Within PBE, IrBe2 (space group Pnma) is found to have a volume of 10.1 Å3/atom.

In2ZrI6 (space group P21/c) was studied in r²SCAN+rVV10, where its volume equals 39.0 Å3/atom.

Within r²SCAN+rVV10, tetragonal Au$_{2}$Cs$_{4}$O (space group I$\bar{4}$2m) is found to have a volume of 37.9 Å3/atom.

Within PBEsol, tetragonal RuNbTi$_{2}$ (space group P4/mmm) is found to have a volume of 15.4 Å3/atom.